DFT results

compound	space group	functional	DOS at EF with SOC [per eV per atom]
IrPd7Pt4	P-3m1	DFT (r2SCAN)	1.55